First-principles data

With HSE, we obtain for the complex formed by an iron interstitial and a hydrogen interstitial in diamond cubic Si (charge 0, spin 3/2, about Cs symmetry, nucleus: Si with 4 Si at 2.34 to 2.35 Å, 4.83 Å from the atom with the most spin) (remark: the isotropic part lacks core polarization) a smallest-magnitude principal value of the ²⁹Si hyperfine tensor of -8.23 MHz, a ²⁹Si A-tensor principal component of second-largest magnitude of -8.38 MHz and a ²⁹Si A-tensor eigenvalue of greatest magnitude of -12.2 MHz.
Calculations on a native nitrogen interstitial in β-Si3N4 (P63/m) (charge +2, spin 1/2, about Cs symmetry, nucleus: Si with 4 N at 1.68 to 1.94 Å, 2.48 Å from the atom with the most spin) with HSE (remark: the isotropic part lacks core polarization) yield a smallest-magnitude principal value of the ²⁹Si hyperfine tensor of -31.4 MHz, a ²⁹Si A-tensor principal component of second-largest magnitude of -31.7 MHz and a ²⁹Si A-tensor eigenvalue of greatest magnitude of -55.3 MHz.
With HSE, we obtain for the complex formed by an oxygen substitutional on carbon and the carbon vacancy in zinc-blende SiC (3C polytype, charge +1, spin 1/2, about Cs symmetry, nucleus: Si with 2 C at 2.02 Å and 3 Si at 2.35 to 2.63 Å, 2.63 Å from the atom with the most spin) (remark: the isotropic part lacks core polarization) a smallest-magnitude principal value of the ²⁹Si hyperfine tensor of 79.0 MHz, a ²⁹Si A-tensor principal component of second-largest magnitude of 98.6 MHz and a ²⁹Si A-tensor eigenvalue of greatest magnitude of 111 MHz.
Calculations on the complex formed by a phosphorus substitutional on germanium and the silicon vacancy in zinc-blende SiGe (F-43m) (an ordered alloy, charge 0, spin 1/2, about Cs symmetry, nucleus: Si with 4 Ge at 2.39 to 2.43 Å, 5.91 Å from the atom with the most spin, mean of 2 alike) with HSE (remark: the isotropic part lacks core polarization) yield a smallest-magnitude principal value of the ²⁹Si hyperfine tensor of -15.7 MHz, a ²⁹Si A-tensor principal component of second-largest magnitude of -16.0 MHz and a ²⁹Si A-tensor eigenvalue of greatest magnitude of -28.0 MHz.
Calculations on the complex formed by a carbon substitutional on oxygen and a gallium substitutional on silicon in α-quartz SiO2 (P3221) (charge -1, spin 1, about C1 symmetry, nucleus: Si with 3 O at 1.62 to 1.63 Å and 1 C at 1.77 Å, 1.77 Å from the atom with the most spin) with HSE (remark: the isotropic part lacks core polarization) yield a smallest-magnitude principal value of the ²⁹Si hyperfine tensor of 17.2 MHz, a ²⁹Si A-tensor principal component of second-largest magnitude of 20.2 MHz and a ²⁹Si A-tensor eigenvalue of greatest magnitude of 25.1 MHz.
With HSE, we obtain for a vacancy of O next to interstitial H in Si2N2O (Cmc21) (charge -2, spin 1/2, about C1 symmetry, nucleus: Si with 3 N at 1.79 to 1.83 Å and 1 Si at 2.29 Å, 2.29 Å from the atom with the most spin) (remark: the isotropic part lacks core polarization) a smallest-magnitude principal value of the ²⁹Si hyperfine tensor of -96.2 MHz, a ²⁹Si A-tensor principal component of second-largest magnitude of -105 MHz and a ²⁹Si A-tensor eigenvalue of greatest magnitude of -159 MHz.